Simulation summary

Compound	Symmetry	Functional	Real dielectric function ε<sub>1</sub>(633 nm)	ε<sub>2</sub> at 633 nm
TaNb<sub>3</sub>Ru<sub>2</sub>	Cmmm	r²SCAN	-4.8	42
ScMgZnSn	Pmmm	r²SCAN	4.2	27